r2SCAN+D4 gives the neutral oxygen vacancy in Bi3O2Sr7 (space group No. 139) (24-atom supercell, referenced to the pure elements) a ΔE_f of 6.79 eV.
r2SCAN+SOC predicts that the (010) surface of alpha-Rb2Te (space group Pnma) (11.0 Å film) (remark: doubtful: it includes the strain energy of another functional's geometry) has a surface formation energy of 0.23 J/m2.
rSCAN predicts that a 2D form of ordered InSe0.25S0.75 (remark: doubtful) has an E_vac − E_CBM of 4.40 eV.
r2SCAN+SOC gives substitutional copper on the ruthenium site (site 2 of 3) in Al7Rh2Ru5 (space group No. 10) (substituted fraction x = 1/10) an electronic density of states near the Fermi level (within about 0.4 eV) of 0.479 states/eV per atom.